PBEsol gives 2H-Au a DOS near EF (about ±0.2 eV) of 0.300 states/eV per atom and an average Fermi velocity of 12.88 10⁵ m/s.

PBE predicts that the (11-20) Cr3TaCN3 surface (P3m1) (t_film = 4.1 Å) (remark: doubtful) has an E_vac − EF of 3.91 eV.

Experimentally, BaO (Fm-3m) has an electron affinity of 1.3 eV. LDA gives the (001) rock-salt BaO surface (t_film = 8.2 Å) an electron affinity χ of 1.32 eV.

PBEsol predicts that the (100) surface of TiSi (Cmmm) (9.1 Å film) (remark: doubtful) has a DOS near EF (about ±0.2 eV) of 0.779 states/eV per atom.

r2SCAN gives the (101) surface of SrCu2As2 (I4/mmm) (11.6 Å film) a DOS near EF (about ±0.2 eV) of 0.329 states/eV per atom.

MS2 predicts that a 2D sheet of ordered GaSe0.625S0.375 has a reciprocal of the direction-averaged inverse hole effective mass of 3.637 mₑ.

PBEsol predicts that B11 TiCu has a DOS near EF (about ±0.2 eV) of 0.626 states/eV per atom and an average Fermi velocity of 3.788 10⁵ m/s.

r2SCAN+D3(BJ) gives TeSe11 (C2) an effective mass of electrons of 0.22 mₑ.

r2SCAN+rVV10 predicts that a Sb(W) center in a sheet of WTe2 (1-in-12 replacement) has a largest local magnetic moment (spin contribution) of 0.117 μB.

r2SCAN+D3(BJ) gives a neutral V(Mo) center (site 2 of 2) in TiMo2TaS8 (Pmm2) (24-atom simulation cell) a DOS near EF (about ±0.4 eV) of 0.482 states/eV per atom.

LDA predicts that a (100) film of AlSb (about 14 Å thick, with P for the outermost Sb) (remark: doubtful) has a DOS near EF (about ±0.2 eV) of 0.539 states/eV per atom.

PBEsol+D3 predicts that a 2D sheet of ordered HgSbSe2.5S0.5 has a reciprocal of the direction-averaged inverse hole effective mass of 0.232 mₑ.